Computed values

trigonal KNaNbBr6 [P-31c, trigonal] by r2SCAN+rVV10 -> volume 33.1 Å³/atom
monoclinic Li2Ag2MgCl6 [C2/m, monoclinic] by DFT (r2SCAN) -> volume 20.6 Å³/atom
pre-perovskite PbTiO3 [I4/m] by DFT (r2SCAN) -> mean Bader basin volume (Pb) 24.9 Å³, mean Bader basin volume (Ti) 7.1 Å³, mean Bader basin volume (O) 13.5 Å³
Pd6CuGa2 [P42/mnm] by DFT (r2SCAN) -> calculated band gap 0.00 eV
tetragonal Ti3Mn2Co [P4/mmm, tetragonal] by DFT (r2SCAN) -> permittivity at 633 nm (ε1) 9.2, permittivity at 633 nm (ε2) 24
monoclinic CdHfGeO5 [C2/c, monoclinic] by DFT (r2SCAN) -> electrons per atom (filled shells, Cd 4d) 10, band centre from the valence band top (filled shells, Cd 4d) -6.28 eV, electrons per atom (filled shells, Hf 5d) 1.7, band centre from the valence band top (filled shells, Hf 5d) -2.94 eV, electrons per atom (filled shells, Ge 4s) 0.5, band centre from the valence band top (filled shells, Ge 4s) -6.72 eV
monoclinic Cu2CrTe3 [C2/m, monoclinic] by DFT (r2SCAN) -> sizes of spin moments (with spin-orbit coupling, Cr) 3.18 μB
cubic Hf4Fe7Si6 [Im-3m, cubic] by DFT (r2SCAN) -> nearest neighbours (Fe–Si) 2.37 Å, nearest neighbours (Hf–Fe) 2.73 Å
Cs2CdHfTe4 [Fddd] by r2SCAN+rVV10 -> formation energy -1.05 eV/atom
triclinic C6H4AgN5 [P-1, triclinic] by r2SCAN+rVV10 -> nearest neighbours (C–H) 1.08 Å, nearest neighbours (N–N) 1.32 Å, nearest neighbours (C–N) 1.33 Å, nearest neighbours (C–C) 1.39 Å, nearest neighbours (Ag–N) 2.23 Å
tetragonal Sc2MgCoC [P4/mmm, tetragonal] by DFT (r2SCAN) -> log moment slope with log volume 2.63, hydrostatic bulk modulus 103 GPa
tetragonal silver tungsten sulfide (Ag2WS4) [I-42m, tetragonal] by r2SCAN + SOC -> valence spin splitting 1 meV, valence spin splitting coefficient α 0.08 eV Å, conduction spin splitting 0.00 meV